Simulation summary

compound; symmetry; case; method; result; experiment
MgPt; P2_13; -; r2SCAN; "density ρ 11.37 g/cm^3; cohesive energy 4.45 eV/atom; Fermi-level density of states 0.383 per eV per atom"; -
La2NbO4; I-4m2; -; r2SCAN; "density ρ 6.21 g/cm^3; energy relative to the most stable decomposition products 119 meV atom⁻¹; cohesive energy 6.85 eV/atom; Fermi-level density of states 0.13 per eV per atom"; -
MnFe5B3; P-1; -; r2SCAN; "density ρ 7.28 g/cm^3; energy relative to the most stable decomposition products 24 meV atom⁻¹; cohesive energy 5.26 eV/atom; Fermi-level density of states 0.45 per eV per atom"; -
LaFeSnO5; C2/c; -; r2SCAN+U+rVV10; "density ρ 6.01 g/cm^3; energy relative to the most stable decomposition products 76 meV atom⁻¹"; -
Li2(OH)Cl (lithium hydroxide chloride); Pnma; -; r2SCAN; "density ρ 1.49 g/cm^3; energy relative to the most stable decomposition products 3 meV atom⁻¹; cohesive energy 3.73 eV/atom"; -
Ca2TaTe4; Cm; -; r2SCAN; "density ρ 5.72 g/cm^3; energy relative to the most stable decomposition products 60 meV atom⁻¹; cohesive energy 4.25 eV/atom; Fermi-level density of states 0.20 per eV per atom"; -
Ba3Fe2Sc2GePO5; I4mm; -; r2SCAN; "density ρ 5.45 g/cm^3; energy relative to the most stable decomposition products 23 meV atom⁻¹; cohesive energy 5.62 eV/atom; Fermi-level density of states 0.14 per eV per atom"; -
HfZr3Re6Zn2; P3m1; -; r2SCAN; "density ρ 13.75 g/cm^3; energy relative to the most stable decomposition products 15 meV atom⁻¹; cohesive energy 6.36 eV/atom; Fermi-level density of states 0.69 per eV per atom"; -
GaB; Cccm; -; r2SCAN; "density ρ 4.88 g/cm^3; energy relative to the most stable decomposition products 71 meV atom⁻¹; cohesive energy 4.44 eV/atom; Fermi-level density of states 0.15 per eV per atom"; -
GeAs; I4mm; no spin; r2SCAN+rVV10; "density ρ 6.09 g/cm^3; cohesive energy 3.50 eV/atom; Fermi-level density of states 0.233 per eV per atom"; GeAs (tetragonal high-pressure phase (distorted NaCl), quenched, I4mm): density 6.1 g/cm³ (X-ray density)
MnFe3B8; Pm; -; r2SCAN; "density ρ 5.98 g/cm^3; energy relative to the most stable decomposition products 109 meV atom⁻¹; cohesive energy 5.68 eV/atom; Fermi-level density of states 0.42 per eV per atom"; -
Cu4O4TeS; P4/mmm; -; r2SCAN+rVV10; "density ρ 6.07 g/cm^3; energy relative to the most stable decomposition products 300 meV atom⁻¹; cohesive energy 3.83 eV/atom; Fermi-level density of states 0.53 per eV per atom"; -
Cu2NiWS6; P2_1; -; r2SCAN+rVV10; "density ρ 4.85 g/cm^3; energy relative to the most stable decomposition products 53 meV atom⁻¹; cohesive energy 4.48 eV/atom; Fermi-level density of states 0.13 per eV per atom"; -
CsRbNiIrO6; R-3m; -; r2SCAN; "density ρ 6.56 g/cm^3; energy relative to the most stable decomposition products 99 meV atom⁻¹; cohesive energy 4.12 eV/atom; Fermi-level density of states 0.25 per eV per atom"; -
Ni2Mo3Cl14; C2/m; -; r2SCAN+U+rVV10; "density ρ 3.40 g/cm^3; energy relative to the most stable decomposition products 14 meV atom⁻¹"; -
MgHf2Ta2C2; Cm; -; r2SCAN; "density ρ 11.35 g/cm^3; energy relative to the most stable decomposition products 49 meV atom⁻¹; cohesive energy 7.11 eV/atom; Fermi-level density of states 0.42 per eV per atom"; -
FeGa2; Fddd; -; r2SCAN; "density ρ 7.93 g/cm^3; cohesive energy 3.46 eV/atom"; -
Ba3VO4(PO4); R3m; -; r2SCAN+U; "density ρ 5.18 g/cm^3; energy relative to the most stable decomposition products 6 meV atom⁻¹"; -
Co2Mn5S8; Cm; -; r2SCAN; "density ρ 3.47 g/cm^3; energy relative to the most stable decomposition products 113 meV atom⁻¹; cohesive energy 4.09 eV/atom"; -
V3BC2; C2; no spin; r2SCAN; "density ρ 5.57 g/cm^3; cohesive energy 6.57 eV/atom; Fermi-level density of states 0.493 per eV per atom"; -
LuRu; Pm-3m; -; r2SCAN; "density ρ 12.61 g/cm^3; energy relative to the most stable decomposition products -3 meV atom⁻¹; cohesive energy 5.76 eV/atom; Fermi-level density of states 0.79 per eV per atom"; -
La3Mg3PtGe2; P-62m; -; r2SCAN; "density ρ 6.27 g/cm^3; cohesive energy 4.24 eV/atom; Fermi-level density of states 0.586 per eV per atom"; -
GaHfSbO6; P2_1/c; ISPIN = 1; r2SCAN+rVV10; "density ρ 7.82 g/cm^3; cohesive energy 5.80 eV/atom"; -
Li5Fe2N4; I222; -; r2SCAN; "density ρ 3.19 g/cm^3; energy relative to the most stable decomposition products 38 meV atom⁻¹; cohesive energy 3.79 eV/atom"; -
Zn2ZrO4; Pc; -; r2SCAN; "density ρ 5.79 g/cm^3; energy relative to the most stable decomposition products 47 meV atom⁻¹; cohesive energy 5.35 eV/atom"; -
SrYO2; R-3m; -; r2SCAN; "density ρ 5.69 g/cm^3; energy relative to the most stable decomposition products 182 meV atom⁻¹; cohesive energy 5.89 eV/atom; Fermi-level density of states 0.28 per eV per atom"; -
PtSi2As4; P-3; -; r2SCAN+rVV10; "density ρ 6.22 g/cm^3; energy relative to the most stable decomposition products 27 meV atom⁻¹; cohesive energy 4.29 eV/atom"; -
Fe3Co5NiGe3; P3m1; -; r2SCAN; "density ρ 8.74 g/cm^3; energy relative to the most stable decomposition products 43 meV atom⁻¹; cohesive energy 4.67 eV/atom; Fermi-level density of states 0.50 per eV per atom"; -
La3Mg6Sb7O28; P-1; -; r2SCAN; "density ρ 5.67 g/cm^3; energy relative to the most stable decomposition products 75 meV atom⁻¹; cohesive energy 5.03 eV/atom"; -
MnFe6Ga6; Immm; -; r2SCAN; "density ρ 7.53 g/cm^3; energy relative to the most stable decomposition products -11 meV atom⁻¹; cohesive energy 3.86 eV/atom; Fermi-level density of states 0.33 per eV per atom"; -
FeSbO4; Cmmm; -; r2SCAN+U+rVV10; density ρ 6.06 g/cm^3; FeSbO4 (rutile, P42/mnm): density 6 g/cm³ (powder)
Ho8Ir24B5; R-3m; -; r2SCAN; "density ρ 17.90 g/cm^3; energy relative to the most stable decomposition products -5 meV atom⁻¹; Fermi-level density of states 0.34 per eV per atom"; -